Simulation summary

## monoclinic Co1 Ge4 Pt2 [C2/m]
DFT-PBEsol results
remark: without LO-TO splitting
highest optical phonon frequency at Γ: 264 1/cm